{"formula": "interstitial H in amorphous In-Ge oxide (In:Ge = 5:1)", "case": "155-atom sample no. 6, Fermi level at the conduction band minimum, against ½H2", "xc": "HSE06 (relaxed in HSE06)", "remark": "a learned potential made the glass; the activation energy is too high, to judge by measurements on In-Ga-Zn oxides", "formation energy of the most stable site plus percolation barrier for migration, charge +1 [eV]": -0.18}
{"formula": "H_i in a-In-Hf-Zn-O (In:Hf:Zn = 3:1:2)", "case": "145-atom sample no. 6, Fermi level at the conduction band minimum, against ½H2", "xc": "HSE06 (relaxed in HSE06)", "remark": "a learned potential made the glass; the activation energy is too high, to judge by measurements on In-Ga-Zn oxides; corrected for the glass's own relaxation", "formation energy of the most stable site plus percolation barrier for migration, charge +1 [eV]": 0.48}